{"formula": "Si vacancy decorated with 4 H atoms near the SiO2/Si(001) interface, model 2", "case": "at a depth of 2.7 Å in the Si from interface 1", "xc": "HISS", "remark": "one site in one model; shallow levels aren't counted", "stable charge across the gap of Si [e]": 0.00}
{"formula": "Si dangling bond (backed by two Si and one O) with added F near the interface of Al-doped HfO2/SiO2 on Si(001)", "case": "in the silicon layer, 0.5 Å away from interface 4 with SiO2, bottom (001) face", "xc": "r2SCAN", "remark": "one site in one model; shallow levels aren't counted; a lower structure may be missing", "stable charge across the gap of Si [e]": 0.00}